Computed values

amorphous hydrogenated silicon carbonitride (a-SiCN:H) containing 39 at.% hydrogen (Si₃₆N₂₂C₂₈H₅₄ model), reaction Si-N + HF → Si-F + H-N of one molecule with one Si-N bond, one reaction site chosen for a low transition state: 1.76 Å bond, attacked Si with 1 H, 1 N and 2 C nearest neighbors, leaving N 3-fold coordinated by Si at 106° and 117° to the bond by r2SCAN+rVV10 (remark: not checked against measurements; the glass is a bond-switching model) => energy of the pre-reaction complex relative to the gas-phase molecule and the bare glass -0.50 eV